TeO3 in C2/m
functional: r2SCAN+rVV10
Te RMS displacement per axis at 0 K: 0.032 angstrom
O RMS displacement per axis at 0 K: 0.055 angstrom

KAu(IO3)4 in C2
functional: r²SCAN
K RMS displacement per axis at 0 K: 0.069 angstrom
Au RMS displacement per axis at 0 K: 0.033 angstrom
I RMS displacement per axis at 0 K: 0.038 angstrom
O RMS displacement per axis at 0 K: 0.068 angstrom

TiSn(PO4)2 in P2_1/m
functional: r²SCAN
Ti RMS displacement per axis at 0 K: 0.039 angstrom
Sn RMS displacement per axis at 0 K: 0.041 angstrom
P RMS displacement per axis at 0 K: 0.041 angstrom
O RMS displacement per axis at 0 K: 0.059 angstrom

Mg4MnTe4Se in I-4
functional: r2SCAN+rVV10
Mg RMS displacement per axis at 0 K: 0.063 angstrom
Mn RMS displacement per axis at 0 K: 0.053 angstrom
Te RMS displacement per axis at 0 K: 0.044 angstrom
Se RMS displacement per axis at 0 K: 0.048 angstrom

Sn4S5 in I4/m
functional: r2SCAN+rVV10
Sn RMS displacement per axis at 0 K: 0.043 angstrom
S RMS displacement per axis at 0 K: 0.061 angstrom

FeSn2F6 in P-1
functional: r2SCAN+U+rVV10
Fe RMS displacement per axis at 0 K: 0.049 angstrom
Sn RMS displacement per axis at 0 K: 0.044 angstrom
F RMS displacement per axis at 0 K: 0.070 angstrom

Hg2ZnS3 in Cmc2_1
functional: r²SCAN
Hg RMS displacement per axis at 0 K: 0.046 angstrom
Zn RMS displacement per axis at 0 K: 0.049 angstrom
S RMS displacement per axis at 0 K: 0.052 angstrom

Sr2GaSbSe5 in Cmc21
functional: r2SCAN+rVV10
Sr RMS displacement per axis at 0 K: 0.047 angstrom
Ga RMS displacement per axis at 0 K: 0.044 angstrom
Sb RMS displacement per axis at 0 K: 0.041 angstrom
Se RMS displacement per axis at 0 K: 0.045 angstrom